crystal	symmetry	case	theory	conduction band minimum below the vacuum level [eV]
epsilon-bismuth trioxide(001) surface	#56	5.6-Å-thick slab	PBEsol	4.96